orthorhombic Sr5Si2As6 (space group Pbam) was studied in r2SCAN+rVV10 shifted to the HSE06 gap, where its refractive index n along [100] at λ = 589 nm equals 3.33, its refractive index for 589 nm light polarised parallel to the b-axis equals 3.36 and its real part of the refractive index for E ∥ c at 589 nm equals 3.33.

Within r2SCAN+U+rVV10 shifted to the HSE06 gap, Rb2AgCrCl6 (space group P-3m1) is found to have a n∞ of 1.78, an optical dielectric constant of 3.17, an index of refraction at 589 nm of 1.82, a birefringence Δn at long wavelengths of 0.034, a birefringence (λ = 589 nm) of 0.041 and an Abbe number of 24.

Within r2SCAN, La4Pt2Ag5 (space group P2/m) is found to have an interband ε2 at 3 eV of 8.5 and an interband ε2 at 5 eV of 6.7.

Tl2PbRuF8 (space group P2/m) was studied in r2SCAN, where its avg. spin mag. moment per Ru (own + induced) equals 2 μ_B.

Within r2SCAN + spin-orbit coupling, orthorhombic KUNbO6 (space group Pnma) is found to have a SOC-corrected r2SCAN band gap of 2.09 eV.

Within r2SCAN+U, orthorhombic BiMn2OsO8 (space group Cmmm) is found to have a net magnetization of 0.00 μB/atom.

Within r2SCAN, hexagonal Y3Mg3Cu2Ag (space group P-62m) is found to have a Bader volume averaged over Y sites of 18.6 Å^3, a Bader volume averaged over Mg sites of 9.3 Å^3, a Bader volume averaged over Cu sites of 35.9 Å^3 and a Bader volume averaged over Ag sites of 43.1 Å^3.

hexagonal Sc2TiAl3 (space group P6_3/mmc) was studied in r2SCAN, where its V/N equals 18.9 Å³ per atom.

tetragonal CaRh4Sn6 (space group I-42m) was studied in r2SCAN, where its density of states at the Fermi level equals 0.26 per eV per atom.

Within r2SCAN+rVV10, orthorhombic Ag2TeSe4 (space group Pbam) is found to have a CIELAB lightness L* of 74, an a* coordinate in CIELAB color space of 1, a CIE 1976 b* coordinate of 3 and a metric chroma C*ab of 4.

Within r2SCAN, trigonal Ti3NbZn8 (space group P3m1) is found to have a bulk modulus B of 127 GPa.

rhombohedral Fe3Pt (space group R-3m) was studied in r2SCAN (remark: metallic, and in good metals electrons carry most of the heat), where its Pugh's ductility index (B/G) equals 2.79, its longitudinal wave speed cL equals 5.04 km s⁻¹, its shear sound velocity equals 2.48 km s⁻¹, its Debye-averaged speed of sound equals 2.79 km s⁻¹, its characteristic Debye temperature Θ equals 352 K and its minimum lattice thermal conductivity κ_min equals 1.0 W/(m·K).